Computed values

With r²SCAN+rVV10, we obtain for a vacuum-separated HfO2 (011) slab containing 8 cation planes and constructed from the non-centrosymmetric orthorhombic structure (space group Pca2_1) (polar axis c, 1×2 cell, with 1 × (OH⁻ added on the positive face and H⁺ added on the negative face) per 74 Å² cell) (remark: not checked against measurements) an average nearest-neighbour bond length in cation plane 1 starting from the polarisation's positive face of 2.072 angstrom, an average nearest-neighbour bond length in cation plane 2 starting from the polarisation's positive face of 2.135 angstrom, an average nearest-neighbour bond length in cation plane 3 starting from the polarisation's positive face of 2.124 angstrom, an average nearest-neighbour bond length in cation plane 4 starting from the polarisation's positive face of 2.128 angstrom, an average nearest-neighbour bond length in cation plane 5 starting from the polarisation's positive face of 2.125 angstrom and an average nearest-neighbour bond length in cation plane 6 starting from the polarisation's positive face of 2.126 angstrom.

With r²SCAN+rVV10, we obtain for a freestanding ZrO2 membrane with (101) faces and 5 cation layers, derived from the tetragonal P42/nmc polymorph (indexed on a 3.6 × 3.6 × 5.2 Å cell, at -3% biaxial strain, bare) (remark: not checked against measurements) a bond length averaged over cation layer 1 as counted from each of the two surfaces of 2.165 angstrom, a bond length averaged over cation layer 2 as counted from each of the two surfaces of 2.158 angstrom and a bond length averaged over cation layer 3 as counted from each of the two surfaces of 2.155 angstrom.